Task: estimate the HSE06 on r2SCAN geometries result for an O atom (bonded to 1 In, 1 Ga and 2 Zn; 3.65 Å from the defect) at interstitial H (charge -1; as a hydroxyl; nearest metals Ga at 2.5 Å, Ga at 2.6 Å, Zn at 2.7 Å, Zn at 2.7 Å and Zn at 3.0 Å) in amorphous In-Ga-Zn oxide (In:Ga:Zn = 2:1:2) (remark: such values missed their lab check; a learned potential made the glass; it may ionize in a larger cell; metals trap two of the electrons, and in HSE06 such forms are almost never as stable as charge +1; includes a lasting rearrangement of the glass).
Answer: quadrupole coupling C_Q of ¹⁷O 4.01 MHz

Task: estimate the PBEsol (partly with r2SCAN force constants) + T-matrix and Boltzmann transport result for a Sb substitutional on Si in 3C-SiC (F-43m) (charge +1, no free-carrier scattering) (remark: the same calculation in r2SCAN missed its lab check on dopants that give free carriers; the defect's scattering is probably a little low; may not be converged in the phonon mesh; rough, as it's largely extrapolated to long waves; from a small supercell, whose images affect the defect strongly).
Answer: lattice thermal conductivity at 300 K (1e21 defects/cm³) 64.4 W/(m K)

Task: estimate the PBEsol with a finer k-mesh on r2SCAN+rVV10 geometries result for a tetragonal PbZr₀.₅Ti₀.₅O₃(001) film (space group P4mm) between two short-circuited SrO-terminated SrNbO₃(001) electrodes (17 cation planes thick, ending in (Zr,Ti)O2, ordered alloy, cubic perovskite SrNbO3 strained to fit the film, abrupt single-domain model) (remark: the same calculation in r2SCAN+rVV10 missed its lab check; sensitive to the k-mesh; carriers spilled into the film in r2SCAN+rVV10, so barriers and fields reflect a pinned band edge, not the interface; includes any change in the interface's bonding).
Answer: change in the electron barrier on polarization switching (pointing away from the electrode minus toward it) 0.85 eV

Q: What does r2SCAN+rVV10 give for the reaction SiMe3(NMe2) → SiMe3* + NMe2* (with further changes of bonds; SiMe3(NMe2) = (dimethylamino)trimethylsilane) on Cu₂O(100) with bridging OH at an areal density of 5.6/nm², standing in for copper's native oxide (1.43 nm² cell) (remark: not checked against measurements; other bonds change too)?
A: The reaction energy (from the separated reactants to the adsorbed products) is -1.39 eV.

Task: estimate the harmonic transition-state theory on r2SCAN+rVV10//rev-vdW-DF2 result for the reaction BF2* → BF* + F* on Rh(111) (remark: the same calculation in rev-vdW-DF2 missed its lab check on barriers; the slab's lower magnetic state isn't used).
Answer: log10 of the forward rate constant in s⁻¹ (200 °C) 3.5, log10 of the forward rate constant in s⁻¹ (300 °C) 5.1, log10 of the forward rate constant in s⁻¹ (400 °C) 6.2 and log10 of the backward rate constant in s⁻¹ (300 °C, per site at unit coverages) 8.0

Q: What does harmonic transition-state theory on optB88-vdW//rev-vdW-DF2 give for the reaction Ir(MeCp)(cod)* + O* → Ir(MeCp)* + cyclo[CH(O)CH2CH2CHCHCH2CH2CH]* on Ir(211) (cod: 1,5-cyclooctadiene) (remark: the same calculation in rev-vdW-DF2 missed its lab check on barriers; a much lower path may exist)?
A: The log10 of the forward rate constant in s⁻¹ (200 °C, per site at unit coverages) is -16.4, the log10 of the forward rate constant in s⁻¹ (300 °C, per site at unit coverages) is -11.0, the log10 of the forward rate constant in s⁻¹ (400 °C, per site at unit coverages) is -7.2 and the log10 of the backward rate constant in s⁻¹ (300 °C, per site at unit coverages) is -16.0.

Task: estimate the HSE06 (partly with r2SCAN force constants) + T-matrix and Boltzmann transport result for H on N's site in beta-Si3N4 (P63/m) (2c (on the threefold axis) N site, neutral, H relaxed off the site, 1e20 defects/cm³) (remark: the same calculation in r2SCAN missed its lab check; this method makes the pure crystal's conductivity far too high; rough, as an atom is too loosely held to be harmonic).
Answer: lattice thermal conductivity at 300 K (perpendicular to c) 59.3 W/(m K) and lattice thermal conductivity at 300 K (along c) 119 W/(m K)

Task: estimate the transition-state theory on rev-vdW-DF2//r2SCAN+rVV10 result for the reaction [C4H7O]* + Hf(OtBu)4 → OtBu* + [C4H7O]Hf(OtBu)3* (Hf(OtBu)4 = tetrakis(tert-butoxo)hafnium) at a full inhibitor layer of butanal (bound by butanal → C4H7O* + ½ H2; 3.8 per nm²) on bare Ru(0001) (1.57 nm² cell, gas at 10 Pa) (remark: not checked against measurements; from a constrained structure, not a true saddle; with estimated vibrations).
Answer: log10 of the rate constant of the reaction from the adsorbed state in s⁻¹ (250 °C) -25.0

Task: estimate the transition-state theory on ωB97M-V//r2SCAN+rVV10 result for the reaction Ru(tmm)(CO)3 → Ru(tmm)(CO)2* + CO (Ru(tmm)(CO)3 = tricarbonyl(trimethylenemethane)ruthenium) on amorphous Si2N2O with 1.7 NH2, 3.4 OH and 3.4 NH per nm² (1.18 nm² cell, gas at 10 Pa) (remark: not checked against measurements; its edge-sharing tetrahedra may be unusually reactive; one patch of a glass that a learned potential made; the slab has a lower form; with estimated vibrations).
Answer: Arrhenius activation energy of desorption of the gaseous product (250 °C) 0.17 eV and log10 of the rate constant of desorption of the gaseous product in s⁻¹ (250 °C) 11.8

Task: estimate the r2SCAN+rVV10 result for HfCl₄ on AlN(10-10) (F on every top Al, H on every top N, one each) (coverage 1.08 per nm², intact).
Answer: net Bader charge on the adsorbate 0.04 e and vacuum level shift on adsorption 0.85 eV

Q: What does ωB97M-V//PBE0-D3(BJ) give for the gas-phase reaction SnCl4(PMe3) → SnCl4 + PMe3 (remark: not checked against measurements)?
A: The bond dissociation enthalpy at 298 K is 80.5 kJ/mol, the Gibbs energy of reaction at 298 K and 1 bar is 33 kJ/mol, the Gibbs energy of reaction at 500 K and 1 bar is -1 kJ/mol and the Gibbs energy of reaction at 700 K and 1 bar is -34 kJ/mol.

Task: estimate the HSE06 on r2SCAN+rVV10 geometries result for wurtzite GaN with Zn on 18.8% of the cation sites and compensating vacancies on 6.25% of the N sites (stress-free, one quasi-random Ga39Zn9N45 cell) (remark: this method missed its lab check).
Answer: calculated band gap (counting any defect levels) 1.55 eV